Within PBE+D3(BJ), ordered Hf<sub>0.5</sub>Ti<sub>0.5</sub>NBr<sub>0.25</sub>Cl<sub>0.75</sub> (Pm, #6) is found to have an alloy formation enthalpy from the P21/m parent compounds HfTiN<sub>2</sub>Cl<sub>2</sub> and HfTiN<sub>2</sub>Br<sub>2</sub> of 6.164 meV per atom.